Simulation summary

According to DFT (r2SCAN), Ta substituting for Ti (next to 6 Ga, 2 Ti and 4 Zn) in Ti5Zn2Ga5 in C2/m (6.67% Ta) has a cell parameter a of 13.66 Å, a lattice constant b of 4.083 Å, a c-axis lattice parameter of 8.509 Å, a ⟨d⟩ from the doped site to its 12 NNs of 2.811 Å and a relative change in mean atomic volume of 0.138 %.
At the DFT-PBEsol level, monoclinic Ga19Sn2P15Sb6 in Cm (distant pair) (remark: doubtful) shows an E_int of the pair (< 0 for attraction) of 0.048 eV.
At the r2SCAN+rVV10 level, the (110) facet of thortveitite-type cobalt(II) pyrophosphate (thickness t = 15.0 Å) shows an ionization energy of 6.32 eV.
According to DFT (r2SCAN), the (101) surface of HfTaGe in P4/nmm (10.2 Å film) has a γ_surf of 2.86 J m-2.
At the hybrid DFT (HSE06) level, the (100) surface of BaInAlTe4 in P4/nbm (12.8 Å film) shows a theoretical energy band gap of 2.00 eV.
At the vdW-DF-cx level, a sheet of Ti2Sn3S4Se6 in Cm (1 layer) shows an ionization energy of 5.95 eV.
According to DFT (r2SCAN), a neutral antimony-site vacancy (site 4 of 5) in orthorhombic indium gallium aluminum antimonide In3GaAlSb5 in Imm2 (30-site supercell) has an average outward relaxation of the first-neighbor shell around the defect of -0.233 Å and a greatest distance moved by any host atom of 1.055 Å.
According to rigid-ion Morse (force field), monoclinic ZrSnGeSiO8 in Pm has a highest Gamma-point phonon wavenumber of the calculated cell of 954.7 cm-1.
At the M11 level, monoclinic Sn3PtS5Se3 in Pm shows a theoretical maximum gap around the Fermi energy of 5.529 eV and a theoretical ε(lowest unoccupied) − ε(highest occupied) of 5.529 eV.
According to hybrid DFT (HSE06), monoclinic hafnium platinum nickel silicide HfPt2NiSi4 in Pm has a DOS within ~0.4 eV of EF of 0.250 states/eV per atom.
According to DFT-PBEsol, MoCo2Ni in I-4m2 has a cell parameter a of 3.529 Å and a c-axis lattice parameter of 7.259 Å.
According to DFT-PBEsol, the (010) facet of orthorhombic Y-Hf-Ni-Al compound YHfNi2Al4 in Amm2 (thickness t = 10.1 Å) has a γ_surf of 1.95 J m-2.
At the r2SCAN+rVV10 level, the (110) facet of tetragonal Hf-Ta-Ni compound Hf2TaNi in P4/mmm (thickness t = 11.0 Å) shows a γ_surf of 2.26 J m-2.
According to HSE06+D3, a free-standing 2D crystal of monoclinic Sb2STe2 in P2/m (3-layer-thick film) has an ionization energy of 5.22 eV.
According to DFT (r2SCAN), a neutral carbon-site vacancy (site 2 of 3) in monoclinic Zr6C5O in C2/m (36-site supercell) has an average outward relaxation of the first-neighbor shell around the defect of 0.096 Å and a greatest distance moved by any host atom of 0.117 Å.
At the hybrid DFT (HSE06) level, the (001) surface of Ni4Au2Sn7 in C2/m (8.2 Å film) (remark: doubtful: it includes the strain energy of another functional's geometry) shows a γ_surf of 1.07 J m-2.